Cs2LiPO4 (Cmc21, #36), electron carriers by r2SCAN + SOC → Seebeck coefficient at 900 K (doping 1e+18 per cm³) -534 μV/K, Seebeck coefficient at 900 K (doping 1e+19 per cm³) -337 μV/K, Seebeck coefficient at 900 K (doping 1e+20 per cm³) -156 μV/K